First-principles data

Crystal & Symmetry & Theory & C$_{11}$ [GPa] & C$_{12}$ [GPa] & C$_{13}$ [GPa] & C$_{33}$ [GPa] & C$_{44}$ [GPa] \\
\hline
NiAs-type aluminium arsenide & P6$_3$/mmc, no. 194 & r2SCAN & 160 & 63.9 & 51.3 & 187 & 30.3 \\